Relaxed structures from a DFT study of these cases:
- (tert-butylimido)tris(dimethylamido)tantalum adsorbed on a full inhibitor layer of (dimethylamino)trimethylsilane (bound by SiMe3(NMe2) + H* → SiC3H9* + C2H7N; 2.8 per nm²) on amorphous SiO2 with 4.1 OH per nm²
- the reaction O-H* + Ta(NtBu)(NMe2)3 → O-Ta(NtBu)(NMe2)2* + HNMe2 (Ta(NtBu)(NMe2)3 = (tert-butylimido)tris(dimethylamido)tantalum) at a full inhibitor layer of (dimethylamino)trimethylsilane (bound by SiMe3(NMe2) + H* → SiC3H9* + C2H7N; 2.8 per nm²) on amorphous SiO2 with 4.1 OH per nm²
- the reaction O-H* + Ta(NtBu)(NMe2)3 → O-Ta(NHtBu)(NMe2)3* (Ta(NtBu)(NMe2)3 = (tert-butylimido)tris(dimethylamido)tantalum) at a full inhibitor layer of (dimethylamino)trimethylsilane (bound by SiMe3(NMe2) + H* → SiC3H9* + C2H7N; 2.8 per nm²) on amorphous SiO2 with 4.1 OH per nm²
- the reaction O-[C3H9Si]* + Ta(NtBu)(NMe2)3 → O-Ta(NtBu)(NMe2)2* + [C3H9Si]NMe2 (Ta(NtBu)(NMe2)3 = (tert-butylimido)tris(dimethylamido)tantalum) at a full inhibitor layer of (dimethylamino)trimethylsilane (bound by SiMe3(NMe2) + H* → SiC3H9* + C2H7N; 2.8 per nm²) on amorphous SiO2 with 4.1 OH per nm²
- (tert-butylimido)tris(dimethylamido)tantalum adsorbed on a full inhibitor layer of (dimethylamino)trimethylsilane (bound by SiMe3(NMe2) + H* → SiC3H9* + C2H7N; 2.8 per nm²), less one molecule per cell, on amorphous SiO2 with 4.1 OH per nm²
- the reaction O-H* + Ta(NtBu)(NMe2)3 → O-Ta(NtBu)(NMe2)2* + HNMe2 (Ta(NtBu)(NMe2)3 = (tert-butylimido)tris(dimethylamido)tantalum) at a full inhibitor layer of (dimethylamino)trimethylsilane (bound by SiMe3(NMe2) + H* → SiC3H9* + C2H7N; 2.8 per nm²), less one molecule per cell, on amorphous SiO2 with 4.1 OH per nm²
- the reaction O-H* + Ta(NtBu)(NMe2)3 → O-Ta(NHtBu)(NMe2)3* (Ta(NtBu)(NMe2)3 = (tert-butylimido)tris(dimethylamido)tantalum) at a full inhibitor layer of (dimethylamino)trimethylsilane (bound by SiMe3(NMe2) + H* → SiC3H9* + C2H7N; 2.8 per nm²), less one molecule per cell, on amorphous SiO2 with 4.1 OH per nm²
- the reaction O-[C3H9Si]* + Ta(NtBu)(NMe2)3 → O-Ta(NtBu)(NMe2)2* + [C3H9Si]NMe2 (Ta(NtBu)(NMe2)3 = (tert-butylimido)tris(dimethylamido)tantalum) at a full inhibitor layer of (dimethylamino)trimethylsilane (bound by SiMe3(NMe2) + H* → SiC3H9* + C2H7N; 2.8 per nm²), less one molecule per cell, on amorphous SiO2 with 4.1 OH per nm²

They can include metastable forms and reference structures, such as a clean host or a free molecule. Learned potentials proposed many of the starting structures, and made any amorphous part.

A slab (C19H63N4O60Si32Ta), relaxed in r2SCAN+rVV10 with the first 34 atoms held:
179
Lattice="12.0481 0 0 -0.1842 12.0409 0 0 0 32.5" pbc="T T F"
H 6.495 8.504 6
H 1.397 2.37 6.221
H 5.891 4.253 6.189
H 11.44 11.547 6.236
O 0.269 11.591 6.618
O 0.771 2.226 6.933
O 8.161 3.645 7.092
H 10.633 4.226 7.212
Si 6.606 3.958 7.436
Si 6.571 8.685 7.449
Si 0.771 0.764 7.654
O 7.192 10.182 7.744
H 2.94 4.14 7.884
Si 9.444 3.98 8.027
O 5.941 2.668 8.148
O 7.549 7.546 8.092
O 5.076 8.57 8.086
O 2.237 0.405 8.21
O 6.488 5.182 8.481
O 9.145 0.083 8.704
O 11.695 0.874 8.784
O 9.067 5.368 8.81
O 3.884 10.753 8.875
O 9.703 2.679 8.951
Si 7.654 6.183 8.968
Si 7.948 10.878 9.001
Si 3.326 0.06 9.347
Si 10.2 1.178 9.301
Si 4.285 9.267 9.312
O 8.806 9.659 9.647
O 2.968 8.441 9.835
O 6.863 11.426 10.101
O 5.329 9.28 10.562
O 2.308 11.819 10.685
Si 3.011 4.315 9.331
O 2.998 5.906 9.49
O 4.466 1.168 9.664
Si 5.356 2.521 9.658
O 4.377 3.752 9.987
O 1.797 3.62 10.153
O 7.329 6.466 10.521
Si 2.826 7.035 10.606
O 6.548 2.639 10.76
O 10.351 1.094 10.906
Si 9.202 9.494 11.216
O 1.387 6.776 11.333
O 10.676 10.074 11.455
O 11.764 3.278 11.589
O 4.112 7.053 11.611
O 9.068 3.186 11.731
Si 1.338 3.345 11.683
O 9.031 7.981 11.741
Si 7.113 11.497 11.709
Si 10.473 2.363 11.908
Si 4.986 8.404 11.926
Si 7.618 2.471 11.961
Si 7.696 7.08 11.967
Si 2.011 0.334 12.119
O 7.929 0.89 12.068
O 8.181 10.373 12.094
O 2.034 1.966 12.214
O 0.292 11.959 12.315
O 6.42 7.944 12.52
O 1.755 4.59 12.667
Si 11.405 10.722 12.742
O 5.868 11.289 12.719
Si 1.194 6.124 12.828
O 4.022 9.283 12.879
O 8.032 5.921 13.026
O 0.326 9.52 13.226
O 2.733 11.649 13.249
O 10.697 1.903 13.437
O 7.098 2.898 13.434
O 11.808 5.996 13.594
O 1.923 7.282 13.721
O 10.324 11.344 13.797
Si 3.38 10.324 13.939
H 10.146 3.946 14.091
Si 1.132 8.605 14.289
H 4.389 2.998 14.424
Si 5.936 11.369 14.363
Si 10.222 0.762 14.496
Si 8.663 5.641 14.492
O 9.387 4.19 14.626
O 6.141 0.881 14.774
Si 7.306 2 14.789
H 4.855 4.668 14.768
O 9.715 6.83 14.838
O 8.693 1.168 14.866
O 2.298 9.553 14.869
O 4.536 10.805 14.941
O 7.153 10.535 14.964
Si 11.313 6.623 15.062
C 4.406 3.769 15.199
H 1.466 2.44 15.291
O -0.001 8.07 15.293
H 9.581 9.151 15.331
H 3.371 3.994 15.451
O 7.531 5.615 15.649
O 11.039 0.804 15.858
H 7.318 4.697 15.896
H 2.951 6.847 15.969
O 6.955 2.914 16.086
H 1.746 11.63 16.053
H 0.374 3.488 16.211
C 1.058 2.638 16.287
H 1.951 5.418 16.282
H 6.631 7.731 16.283
C 9.399 9.546 16.328
O 11.627 5.773 16.366
Si 7.613 10.009 16.48
H 10.052 10.41 16.467
Si 5.381 3.182 16.67
H 4.471 0.852 16.779
C 2.571 6.18 16.753
Si 0.202 1.121 16.933
H 1.889 2.936 16.928
C 6.509 8.588 16.949
H 5.462 8.901 16.917
C 1.177 11.714 16.979
H 9.701 8.786 17.052
H 0.65 10.767 17.131
H 3.446 5.69 17.195
H 10.263 3.833 17.335
H 9.481 6.052 17.337
H 8.101 0.26 17.393
H 2.831 8.738 17.4
C 4.646 1.676 17.471
H 5.875 5.439 17.646
C 7.373 11.402 17.696
H 8.562 3.924 17.823
N 1.828 6.916 17.758
H 6.316 11.656 17.794
H 1.9 11.824 17.793
H 3.684 1.959 17.911
C 5.597 4.451 18.017
H 6.723 8.25 17.968
C 9.583 4.197 18.103
N 9.738 5.656 18.24
C 2.627 8.035 18.221
H 5.278 1.324 18.289
Ta -0.003 6.371 18.316
H 10.41 1.137 18.593
C 11.479 1.363 18.619
H 2.212 4.328 18.602
H 4.676 4.553 18.596
H 3.601 7.686 18.597
H 6.369 4.108 18.711
H 7.737 11.109 18.685
H 10.536 10.253 18.779
H 7.745 5.939 18.921
H 11.595 2.392 18.962
H 2.113 8.562 19.016
H 9.829 3.731 19.056
C 8.769 6.181 19.213
H 8.885 7.259 19.286
N 11.581 7.785 19.319
H 11.938 0.702 19.358
H 9.256 9.246 19.46
C 1.712 4.193 19.561
N 0.437 4.883 19.587
H 1.583 3.113 19.724
C 10.18 9.778 19.693
H 0.823 10.149 19.664
H 8.963 5.743 20.192
H 2.385 4.567 20.348
C 11.247 8.83 20.253
H 9.946 10.56 20.42
C 0.448 9.667 20.568
C 11.827 4.684 20.863
H 10.897 5.248 20.912
H 11.597 3.621 21.032
H 1.236 9.038 20.984
H 0.205 10.445 21.297
H 9.835 7.633 21.402
C 10.746 8.21 21.566
H 0.414 5.018 21.697
H 11.506 7.544 21.978
H 10.528 8.989 22.302

A slab (C17H56N3O60Si32Ta), relaxed in r2SCAN+rVV10 with the first 34 atoms held:
169
Lattice="12.0481 0 0 -0.1842 12.0409 0 0 0 32.5" pbc="T T F"
H 6.495 8.504 6
H 1.397 2.37 6.221
H 5.891 4.253 6.189
H 11.44 11.547 6.236
O 0.269 11.591 6.618
O 0.771 2.226 6.933
O 8.161 3.645 7.092
H 10.633 4.226 7.212
Si 6.606 3.958 7.436
Si 6.571 8.685 7.449
Si 0.771 0.764 7.654
O 7.192 10.182 7.744
H 2.94 4.14 7.884
Si 9.444 3.98 8.027
O 5.941 2.668 8.148
O 7.549 7.546 8.092
O 5.076 8.57 8.086
O 2.237 0.405 8.21
O 6.488 5.182 8.481
O 9.145 0.083 8.704
O 11.695 0.874 8.784
O 9.067 5.368 8.81
O 3.884 10.753 8.875
O 9.703 2.679 8.951
Si 7.654 6.183 8.968
Si 7.948 10.878 9.001
Si 3.326 0.06 9.347
Si 10.2 1.178 9.301
Si 4.285 9.267 9.312
O 8.806 9.659 9.647
O 2.968 8.441 9.835
O 6.863 11.426 10.101
O 5.329 9.28 10.562
O 2.308 11.819 10.685
Si 3.009 4.311 9.332
O 2.988 5.902 9.499
O 4.466 1.169 9.662
Si 5.357 2.521 9.66
O 4.378 3.753 9.985
O 1.797 3.608 10.151
O 7.331 6.462 10.523
Si 2.833 7.037 10.609
O 6.542 2.638 10.769
O 10.357 1.098 10.904
Si 9.2 9.49 11.214
O 1.4 6.793 11.352
O 10.684 10.049 11.441
O 11.758 3.291 11.587
O 4.12 7.054 11.611
O 9.061 3.189 11.73
Si 1.332 3.34 11.68
O 9.034 7.979 11.738
Si 7.112 11.5 11.71
Si 10.469 2.371 11.902
Si 4.994 8.403 11.929
Si 7.615 2.469 11.97
Si 7.705 7.073 11.969
Si 2.006 0.324 12.119
O 7.939 0.889 12.062
O 8.175 10.368 12.09
O 2.013 1.956 12.216
O 0.298 11.919 12.319
O 6.427 7.937 12.522
O 1.767 4.585 12.659
Si 11.401 10.689 12.737
O 5.861 11.315 12.72
Si 1.212 6.118 12.833
O 4.029 9.277 12.894
O 8.069 5.924 13.025
O 2.734 11.644 13.246
O 0.291 9.474 13.259
O 10.701 1.895 13.424
O 7.1 2.886 13.449
O 11.816 5.99 13.578
O 1.934 7.259 13.759
O 10.298 11.321 13.756
Si 3.377 10.324 13.943
H 10.16 3.907 14.141
Si 1.131 8.584 14.316
Si 5.924 11.393 14.366
Si 10.226 0.737 14.464
Si 8.664 5.607 14.5
O 9.371 4.148 14.631
H 4.406 3.119 14.671
O 6.141 0.896 14.805
Si 7.33 1.995 14.808
O 8.703 1.137 14.854
O 9.744 6.763 14.883
O 2.285 9.561 14.876
O 7.141 10.547 14.945
O 4.526 10.82 14.945
H 4.9 4.776 15.042
Si 11.335 6.574 15.06
H 1.595 2.243 15.24
H 9.542 9.157 15.185
O 0.022 8.016 15.34
C 4.48 3.862 15.47
O 7.475 5.592 15.587
O 11.09 0.741 15.794
H 3.462 4.068 15.799
H 0.556 3.449 16.028
H 7.393 4.701 15.966
O 7.056 2.892 16.131
H 3.349 7.44 16.133
H 6.534 7.716 16.119
C 1.16 2.553 16.196
C 9.386 9.489 16.21
O 11.761 5.671 16.317
H 2.618 5.869 16.43
Si 7.606 9.945 16.428
H 10.037 10.35 16.379
H 1.689 11.499 16.408
Si 5.557 3.216 16.843
C 6.458 8.539 16.832
H 5.429 8.91 16.824
H 4.613 0.91 16.935
Si 0.158 1.17 16.922
H 1.988 2.817 16.855
C 3.057 6.743 16.927
H 9.713 8.683 16.867
C 1.054 11.737 17.264
H 3.97 6.416 17.441
H 8.125 0.147 17.454
H 0.462 10.847 17.493
C 4.821 1.71 17.647
H 2.805 9.323 17.609
C 7.413 11.27 17.725
H 6.25 5.431 17.779
N 2.103 7.353 17.842
H 6.658 8.132 17.827
H 6.361 11.513 17.889
H 3.877 1.991 18.123
Ta 0.454 6.316 18.063
H 1.714 11.926 18.116
C 5.939 4.463 18.175
H 10.659 2.54 18.29
H 2.71 4.418 18.329
H 5.476 1.323 18.43
C 11.255 1.639 18.448
C 2.593 8.595 18.402
H 8.828 7.778 18.624
H 10.463 9.812 18.592
H 10.576 0.825 18.721
H 7.823 10.918 18.677
H 6.747 4.081 18.805
H 5.072 4.621 18.82
N 11.43 7.335 19.041
H 3.524 8.428 18.961
H 1.849 9.016 19.075
C 2.166 4.161 19.241
H 11.919 1.812 19.296
H 2.072 3.066 19.274
N 0.865 4.797 19.279
C 10.703 9.581 19.628
C 9.106 7.635 19.668
H 11.729 9.899 19.822
H 8.993 6.574 19.902
C 10.553 8.079 19.905
H 2.788 4.466 20.096
H 8.415 8.204 20.296
H 10.038 10.155 20.278
C 0.17 4.48 20.514
H 11.194 4.845 20.477
H 0.14 3.397 20.676
H 0.67 4.931 21.383
C 10.94 7.814 21.367
H -0.061 8.073 21.531
H 10.801 6.763 21.621
H 10.321 8.415 22.038

A slab (C19H63N4O60Si32Ta), relaxed in r2SCAN+rVV10 with the first 34 atoms held:
179
Lattice="12.0481 0 0 -0.1842 12.0409 0 0 0 32.5" pbc="T T F"
H 6.495 8.504 6
H 1.397 2.37 6.221
H 5.891 4.253 6.189
H 11.44 11.547 6.236
O 0.269 11.591 6.618
O 0.771 2.226 6.933
O 8.161 3.645 7.092
H 10.633 4.226 7.212
Si 6.606 3.958 7.436
Si 6.571 8.685 7.449
Si 0.771 0.764 7.654
O 7.192 10.182 7.744
H 2.94 4.14 7.884
Si 9.444 3.98 8.027
O 5.941 2.668 8.148
O 7.549 7.546 8.092
O 5.076 8.57 8.086
O 2.237 0.405 8.21
O 6.488 5.182 8.481
O 9.145 0.083 8.704
O 11.695 0.874 8.784
O 9.067 5.368 8.81
O 3.884 10.753 8.875
O 9.703 2.679 8.951
Si 7.654 6.183 8.968
Si 7.948 10.878 9.001
Si 3.326 0.06 9.347
Si 10.2 1.178 9.301
Si 4.285 9.267 9.312
O 8.806 9.659 9.647
O 2.968 8.441 9.835
O 6.863 11.426 10.101
O 5.329 9.28 10.562
O 2.308 11.819 10.685
Si 2.999 4.314 9.334
O 2.948 5.903 9.511
O 4.461 1.175 9.664
Si 5.352 2.528 9.658
O 4.376 3.765 9.979
O 1.799 3.591 10.154
O 7.327 6.477 10.516
Si 2.815 7.04 10.626
O 6.54 2.649 10.763
O 10.364 1.095 10.904
Si 9.217 9.509 11.214
O 1.395 6.781 11.402
O 10.69 10.083 11.477
O 11.761 3.295 11.591
O 4.123 7.048 11.603
O 9.066 3.187 11.712
Si 1.336 3.33 11.684
O 9.046 7.995 11.722
Si 7.119 11.502 11.707
Si 10.471 2.37 11.903
Si 4.996 8.398 11.921
Si 7.617 2.48 11.958
Si 7.71 7.099 11.952
Si 2.03 0.316 12.132
O 7.927 0.898 12.06
O 8.198 10.389 12.092
O 2.017 1.947 12.222
O 0.333 11.895 12.371
O 6.434 7.956 12.514
O 1.777 4.566 12.671
O 5.881 11.283 12.724
Si 11.407 10.691 12.792
Si 1.23 6.094 12.893
O 4.029 9.27 12.877
O 8.074 5.954 13.004
O 2.791 11.651 13.243
O 0.258 9.44 13.302
O 10.717 1.888 13.416
O 7.106 2.905 13.435
O 11.889 5.927 13.746
O 1.97 7.256 13.775
O 10.347 11.346 13.848
Si 3.413 10.318 13.939
H 10.309 4.134 14.013
Si 1.157 8.571 14.327
Si 5.965 11.371 14.366
Si 10.238 0.786 14.504
O 9.484 4.235 14.493
Si 8.715 5.67 14.462
H 4.399 3.17 14.558
O 6.141 0.884 14.772
Si 7.312 1.999 14.785
O 9.764 6.86 14.838
O 8.7 1.169 14.851
H 4.915 4.816 14.949
O 2.311 9.558 14.856
O 4.577 10.773 14.946
O 7.213 10.573 14.956
Si 11.33 6.592 15.182
H 1.448 2.719 15.388
C 4.461 3.911 15.361
O 0.099 8.003 15.407
H 9.728 9.268 15.363
O 7.549 5.588 15.572
H 3.44 4.149 15.66
H 1.731 11.873 15.659
O 11.048 0.908 15.867
H 7.402 4.672 15.864
O 7.003 2.91 16.088
H 3.201 7.155 16.179
H 6.842 7.696 16.242
C 1.037 2.791 16.401
H 0.309 3.605 16.409
C 9.488 9.62 16.364
O 11.516 5.761 16.531
Si 7.683 10.029 16.461
H 5.563 8.852 16.632
H 10.117 10.487 16.575
H 9.987 4 16.715
C 1.294 11.831 16.657
H 4.505 0.933 16.785
Si 5.482 3.234 16.762
C 6.598 8.574 16.843
H 0.815 10.855 16.775
Si 0.269 1.17 16.885
H 1.863 3.065 17.062
H 9.759 8.821 17.059
H 3.261 5.692 17.164
C 3.498 6.756 17.152
H 4.577 6.876 17.25
H 1.069 7.694 17.217
H 2.735 9.381 17.284
H 2.116 11.885 17.375
H 8.078 0.264 17.452
C 4.705 1.72 17.513
C 9.553 3.894 17.702
H 8.541 4.316 17.679
C 7.383 11.375 17.717
H 6.273 5.357 17.827
H 6.317 11.584 17.822
H 9.432 2.822 17.919
H 6.654 8.281 17.895
H 3.752 2.012 17.966
N 1.306 7.205 18.083
C 5.826 4.418 18.156
H 5.329 1.314 18.311
C 2.739 7.448 18.286
C 3.007 8.957 18.251
H 4.066 9.164 18.423
Ta 11.749 6.066 18.529
C 11.675 1.13 18.632
N 10.353 4.558 18.71
H 4.903 4.654 18.689
H 7.754 11.06 18.698
H 10.965 0.306 18.75
H 11.175 2.057 18.91
H 6.507 3.941 18.867
H 8.774 6.533 18.97
H 2.43 9.465 19.028
H 8.668 8.299 19.053
H 10.548 9.642 19.07
H 1.084 3.543 19.212
N 10.62 7.536 19.188
H 0.448 0.965 19.335
C 9.188 7.418 19.447
H 0.105 8.956 19.414
C 3.213 6.903 19.626
C 11.089 8.853 19.607
H 3.03 5.832 19.706
H 4.286 7.079 19.73
C 9.823 4.193 20.014
H 8.765 4.486 20.096
H 9.854 3.106 20.18
C 1.102 4 20.203
N 0.567 5.342 20.164
H 2.701 7.404 20.448
H 8.988 7.373 20.525
H 2.141 3.995 20.563
H 10.899 8.998 20.68
H 10.364 4.684 20.822
H 0.516 3.357 20.875
H 0.249 7 21.414
C 0.609 5.972 21.465
H 1.632 5.988 21.865
H -0.013 5.423 22.188

A slab (C9H36O60Si32), relaxed in r2SCAN+rVV10 with the first 34 atoms held:
137
Lattice="12.0481 0 0 -0.1842 12.0409 0 0 0 27.5" pbc="T T F"
H 6.495 8.504 6
H 1.397 2.37 6.221
H 5.891 4.253 6.189
H 11.44 11.547 6.235
O 0.269 11.591 6.618
O 0.771 2.226 6.933
O 8.161 3.645 7.092
H 10.633 4.226 7.212
Si 6.606 3.958 7.436
Si 6.571 8.685 7.449
Si 0.771 0.764 7.654
O 7.192 10.182 7.743
H 2.94 4.14 7.884
Si 9.444 3.98 8.027
O 5.941 2.668 8.148
O 7.549 7.546 8.092
O 5.076 8.57 8.086
O 2.237 0.405 8.21
O 6.488 5.182 8.481
O 9.145 0.083 8.704
O 11.695 0.874 8.784
O 9.067 5.368 8.81
O 3.884 10.753 8.875
O 9.703 2.679 8.951
Si 7.654 6.183 8.968
Si 7.948 10.878 9
Si 3.326 0.06 9.347
Si 10.2 1.178 9.301
Si 4.285 9.267 9.312
O 8.806 9.659 9.647
O 2.968 8.441 9.835
O 6.863 11.426 10.101
O 5.329 9.28 10.562
O 2.308 11.819 10.685
Si 3.021 4.301 9.328
O 3.046 5.897 9.452
O 4.474 1.16 9.662
Si 5.363 2.512 9.66
O 4.38 3.738 9.994
O 1.801 3.616 10.149
O 7.302 6.465 10.515
Si 2.863 7.019 10.568
O 6.554 2.632 10.766
O 10.33 1.085 10.906
Si 9.197 9.484 11.22
O 1.414 6.769 11.255
O 10.673 10.031 11.515
O 11.743 3.254 11.556
O 4.136 7.037 11.585
Si 1.314 3.319 11.668
O 9.013 7.967 11.724
Si 7.1 11.481 11.714
O 9.054 3.174 11.819
Si 10.469 2.339 11.922
Si 4.975 8.403 11.922
Si 7.589 2.445 11.994
Si 7.669 7.089 11.952
Si 1.993 0.29 12.131
O 7.917 0.871 12.075
O 8.17 10.359 12.094
O 1.978 1.925 12.2
O 0.302 11.841 12.371
O 6.411 7.963 12.526
O 1.71 4.578 12.643
Si 1.181 6.126 12.731
O 5.858 11.274 12.73
Si 11.372 10.651 12.837
O 3.991 9.254 12.878
O 7.988 5.935 13.018
O 11.719 6.125 13.328
O 2.728 11.611 13.258
O 10.701 1.865 13.437
O 0.179 9.407 13.423
O 7.065 2.872 13.463
O 1.929 7.222 13.686
H 9.298 3.841 13.758
O 10.299 11.322 13.867
Si 3.355 10.281 13.957
Si 1.126 8.485 14.365
Si 5.91 11.368 14.375
Si 10.204 0.763 14.524
Si 8.561 5.753 14.521
O 9.258 4.282 14.616
O 6.093 0.873 14.803
Si 7.267 1.988 14.843
O 9.725 6.85 14.836
O 8.668 1.158 14.856
H 4.233 3.611 14.878
Si 11.301 6.483 14.888
O 2.274 9.495 14.886
O 4.525 10.755 14.945
H 2.017 1.575 14.961
O 7.144 10.553 14.989
H 0.964 2.995 15.057
H 5.143 5.112 15.09
O 0.118 7.766 15.415
C 1.486 2.238 15.648
C 4.596 4.331 15.618
O 7.41 5.881 15.637
H 11.052 4.494 15.736
H 9.582 8.982 15.775
O 11.033 0.875 15.879
O 11.631 5.253 15.885
H 7.227 6.742 16.022
H 6.032 8.151 16.026
O 7.031 2.883 16.142
H 3.715 4.784 16.083
H 2.24 2.76 16.239
Si 7.507 10.085 16.546
C 9.299 9.625 16.607
H 9.927 10.518 16.57
H 1.204 11.116 16.552
Si 0.324 1.301 16.757
H 4.384 1.336 16.896
Si 5.66 3.481 16.891
C 6.353 8.659 16.942
H 5.435 9.032 17.402
C 0.927 11.777 17.377
H 7.96 0.318 17.508
H 9.533 9.096 17.535
C 4.69 2.072 17.643
H 6.785 7.935 17.639
C 7.155 11.485 17.718
H 6.108 11.79 17.661
H 11.414 3.321 17.85
H 1.84 12 17.935
H 7 5.268 17.973
H 0.257 11.223 18.039
H 3.786 2.466 18.118
C 11.795 2.352 18.178
C 6.219 4.578 18.287
H 5.267 1.564 18.417
H 11.005 1.849 18.74
H 5.379 5.158 18.678
H 7.352 11.173 18.747
H 0.574 2.544 18.866
H 6.611 3.973 19.108

A slab (C19H63N4O60Si32Ta), relaxed in r2SCAN+rVV10 with the first 34 atoms held:
179
Lattice="12.0481 0 0 -0.1842 12.0409 0 0 0 32.5" pbc="T T F"
H 6.495 8.504 6
H 1.397 2.37 6.221
H 5.891 4.253 6.189
H 11.44 11.547 6.236
O 0.269 11.591 6.618
O 0.771 2.226 6.933
O 8.161 3.645 7.092
H 10.633 4.226 7.212
Si 6.606 3.958 7.436
Si 6.571 8.685 7.449
Si 0.771 0.764 7.654
O 7.192 10.182 7.744
H 2.94 4.14 7.884
Si 9.444 3.98 8.027
O 5.941 2.668 8.148
O 7.549 7.546 8.092
O 5.076 8.57 8.086
O 2.237 0.405 8.21
O 6.488 5.182 8.481
O 9.145 0.083 8.704
O 11.695 0.874 8.784
O 9.067 5.368 8.81
O 3.884 10.753 8.875
O 9.703 2.679 8.951
Si 7.654 6.183 8.968
Si 7.948 10.878 9.001
Si 3.326 0.06 9.347
Si 10.2 1.178 9.301
Si 4.285 9.267 9.312
O 8.806 9.659 9.647
O 2.968 8.441 9.835
O 6.863 11.426 10.101
O 5.329 9.28 10.562
O 2.308 11.819 10.685
Si 3.011 4.283 9.332
O 3.06 5.878 9.485
O 4.492 1.146 9.666
Si 5.38 2.503 9.676
O 4.365 3.707 10.007
O 1.757 3.599 10.113
O 7.26 6.472 10.501
Si 2.858 7.024 10.571
O 6.569 2.635 10.805
O 10.337 1.054 10.904
O 1.394 6.803 11.232
Si 9.177 9.458 11.219
O 10.656 9.994 11.486
O 4.109 7.069 11.617
O 11.754 3.175 11.675
Si 1.318 3.311 11.651
O 8.984 7.936 11.714
Si 7.097 11.462 11.723
O 9.113 3.106 11.905
Si 7.617 7.091 11.939
Si 4.951 8.436 11.934
O 7.958 0.835 12.04
Si 10.505 2.209 12.027
Si 7.626 2.403 12.024
Si 1.947 0.318 12.092
O 8.149 10.322 12.107
O 2.025 1.942 12.174
O 0.236 11.899 12.25
O 6.389 7.993 12.522
O 1.768 4.598 12.558
Si 1.202 6.12 12.693
Si 11.444 10.615 12.749
O 5.882 11.319 12.787
O 3.989 9.331 12.878
O 7.859 5.907 12.996
O 0.431 9.42 13.123
O 11.741 6.088 13.283
O 2.609 11.637 13.251
O 10.723 1.653 13.52
O 7.146 2.761 13.529
H 9.375 3.926 13.536
O 1.98 7.178 13.668
Si 3.291 10.348 13.936
O 10.455 11.132 13.931
Si 1.191 8.505 14.22
O 9.416 4.348 14.411
Si 8.596 5.75 14.425
Si 5.853 11.36 14.439
H 1.005 2.124 14.633
O 9.669 6.964 14.622
Si 10.301 0.539 14.668
H 5.552 4.413 14.674
H 11.934 3.459 14.762
H 1.616 3.766 14.777
Si 11.242 6.614 14.763
O 8.724 0.91 14.855
Si 7.424 1.869 14.896
H 5.702 7.328 14.886
O 2.274 9.497 14.879
O 4.375 10.944 14.933
O 6.187 0.828 14.956
C 0.837 3.083 15.122
O 6.823 10.286 15.138
H 4.235 3.381 15.228
O 0.052 7.917 15.184
C 4.948 4.15 15.542
H 4.284 8.203 15.475
O 7.582 5.752 15.674
C 5.285 7.862 15.74
H 4.385 5.044 15.811
H 11.046 4.757 15.903
O 11.526 5.588 15.973
O 11.011 0.567 16.1
H 2.968 1.474 16.233
O 7.373 2.815 16.188
H 7.491 6.572 16.168
H 11.471 10.149 16.204
H 10.319 3.012 16.33
H 8.582 8.239 16.373
Si 6.328 9.271 16.38
H 5.15 7.135 16.547
H 1.587 0.462 16.573
H 10.603 8.746 16.823
Si 1.126 2.856 16.943
Si 6.044 3.519 16.924
C 2.163 1.311 16.957
H 2.938 4.496 17.048
C 7.917 8.676 17.121
C 11.275 9.562 17.102
H 4.934 1.324 17.293
C 10.412 3.209 17.396
H 0.168 9.095 17.429
H 4.237 10.053 17.446
H 8.454 9.54 17.526
H 10.35 4.285 17.592
H 1.437 5.216 17.613
C 2.052 4.315 17.653
C 5.301 10.16 17.664
H 5.519 11.227 17.71
H 2.614 1.038 17.904
C 5.196 2.184 17.906
N 11.671 2.646 17.936
H 9.56 2.736 17.881
H 7.767 7.963 17.937
H 6.187 5.787 17.964
N 10.682 10.377 18.128
Ta 11.142 0.316 18.19
C 6.602 4.8 18.174
H 7.689 4.892 18.18
H 1.48 10.847 18.157
H 4.279 2.574 18.354
H 7.423 0.116 18.624
H 5.837 1.843 18.72
H 2.379 4.163 18.683
H 5.494 9.747 18.657
H 9.832 8.691 19.074
H 7.903 2.556 19.174
H 11.932 4.305 19.249
H 6.281 4.514 19.178
C 1.491 11.176 19.197
N 9.856 0.715 19.345
C 11.865 3.213 19.291
C 10.425 9.583 19.314
H 2.495 11.58 19.397
N 0.639 0.114 19.472
H 0.726 2.817 19.738
H 7.792 10.88 19.707
C 7.447 11.914 19.667
H 11.364 9.229 19.764
H 1.373 10.286 19.831
H 11.022 2.929 19.918
H 9.896 10.17 20.061
C 8.707 0.823 20.198
C 8.167 2.258 20.188
H 6.519 11.996 20.241
H 8.911 2.96 20.569
H 7.273 2.336 20.813
C 0.682 0.473 20.875
H 1.64 0.949 21.138
H 11.923 1.154 21.127
H 0.4 11.622 21.514
C 9.079 0.447 21.639
H 9.319 11.484 21.683
H 9.816 1.145 22.04
H 8.194 0.479 22.279
